Computed values

Zr$_{2}$SnCaS$_{6}$ in No. 123; SevenNet-l3i5 (machine-learned potential); formation energy from the elements -1.11 eV atom⁻¹